Simulation summary

Compound  Case  Theory  Remark  Al 2p3/2 core-level binding energy (CLBE, from the surface's pre-adsorption vacuum level, aligned to one measured peak) [eV]
non-crystalline Al2O3 carrying 7.2 fluorine atoms per nm² of surface  surface Al atom (bonded to 3 O and F, and to F of the adsorbate; 3.2 Å below the adsorbate-free surface's top heavy atom) beside reacted F2 (split into 2 × F (on Al)), adsorbate coverage of 0.90 per nm²  r2SCAN ΔSCF on r2SCAN+rVV10 geometries  its lab check passed, but had no case like this; one small patch, and a learned potential made the glass; the surface is metastable, as it has a lower form; its calibration, in a metal, may not carry over; other products may be lower  82.07